At the r2SCAN meta-GGA level, TiPb$_{3}$O$_{5}$ (Pmc2$_{1}$, #26) shows a density of 8.25 g/cm^3, an energy relative to the most stable decomposition products of 21 meV atom⁻¹ and an atomization energy per atom of 4.98 eV per atom.

According to r2SCAN+rVV10, CdI2-type PdTe$_{2}$ has a density of 8.18 g/cm^3, an energy relative to the most stable decomposition products of -52 meV atom⁻¹, an atomization energy per atom of 3.50 eV per atom and a DOS at the Fermi level of 0.47 per eV per atom. In the lab, it shows a density of 8.29 g/cm³ (CdI2 type, polycrystal).

According to r2SCAN+U, Mn$_{2}$Si$_{2}$O$_{8}$Te (Cm, #8) has a density of 3.76 g/cm^3 and an energy relative to the most stable decomposition products of 34 meV atom⁻¹.

According to r2SCAN meta-GGA, Mn$_{6}$Li$_{5}$O$_{16}$ (R32, #155) has a density of 3.89 g/cm^3, an energy relative to the most stable decomposition products of 113 meV atom⁻¹, an atomization energy per atom of 4.63 eV per atom and a DOS at the Fermi level of 0.33 per eV per atom.

According to DFT (PBEsol), W$_{2}$Ti$_{7}$C$_{6}$Sb$_{2}$ (C2/m, #12) has a density of 7.61 g/cm^3, an energy relative to the most stable decomposition products of 65 meV atom⁻¹ and a DOS at the Fermi level of 0.45 per eV per atom.

According to r2SCAN meta-GGA, CaGaN (P4/nmm) has a density of 4.32 g/cm^3, an energy relative to the most stable decomposition products of -12 meV atom⁻¹, an atomization energy per atom of 4.10 eV per atom and a DOS at the Fermi level of 0.14 per eV per atom. As measured, CaGaN (phase not stated) has a density of 4.29 g/cm³ (tetragonal).

According to r2SCAN meta-GGA, Ga$_{5}$Rh$_{6}$Ta (Cmmm, #65) has a density of 11.33 g/cm^3, an energy relative to the most stable decomposition products of 43 meV atom⁻¹, an atomization energy per atom of 5.25 eV per atom and a DOS at the Fermi level of 0.67 per eV per atom.

At the r2SCAN meta-GGA level, TaAg$_{3}$S$_{4}$ (P$\bar{4}$3m, #215) shows a density of 5.57 g/cm^3, an energy relative to the most stable decomposition products of 27 meV atom⁻¹ and an atomization energy per atom of 4.10 eV per atom.

According to r2SCAN meta-GGA, Pt$_{11}$HfB$_{3}$ (P$\bar{6}$m2, #187) has a density of 18.49 g/cm^3, an energy relative to the most stable decomposition products of 103 meV atom⁻¹, an atomization energy per atom of 6.22 eV per atom and a DOS at the Fermi level of 0.46 per eV per atom.

According to r2SCAN meta-GGA, Zn$_{4}$CuNi$_{3}$ (Pmm2, #25) has a density of 8.83 g/cm^3, an energy relative to the most stable decomposition products of 16 meV atom⁻¹, an atomization energy per atom of 3.17 eV per atom and a DOS at the Fermi level of 0.38 per eV per atom.

At the r2SCAN meta-GGA level, Al$_{2}$BeC$_{2}$ (P$\bar{4}$m2, #115) shows a density of 2.82 g/cm^3, an energy relative to the most stable decomposition products of 132 meV atom⁻¹ and an atomization energy per atom of 5.36 eV per atom.

According to r2SCAN meta-GGA, Mo$_{6}$LiNaK$_{2}$Se$_{8}$ (P$\bar{1}$, #2) has a density of 5.41 g/cm^3 and an atomization energy per atom of 4.12 eV per atom.

At the r2SCAN meta-GGA level, TlIr$_{8}$W (Cmmm, #65) shows a density of 19.46 g/cm^3, an energy relative to the most stable decomposition products of 114 meV atom⁻¹ and a DOS at the Fermi level of 0.64 per eV per atom.

According to r2SCAN+D4, RbCr2Te4 (R-3m) has a density of 5.81 g/cm^3, an energy relative to the most stable decomposition products of 58 meV atom⁻¹ and a DOS at the Fermi level of 0.31 per eV per atom.

According to r2SCAN+rVV10, Ga$_{2}$NiS$_{4}$ (P$\bar{3}$m1, #164) has a density of 3.99 g/cm^3 and an energy relative to the most stable decomposition products of -21 meV atom⁻¹.

According to r2SCAN+rVV10, PdYSb (P6$_{3}$mc, #186) has a density of 7.91 g/cm^3, an energy relative to the most stable decomposition products of 45 meV atom⁻¹, an atomization energy per atom of 5.06 eV per atom and a DOS at the Fermi level of 0.08 per eV per atom.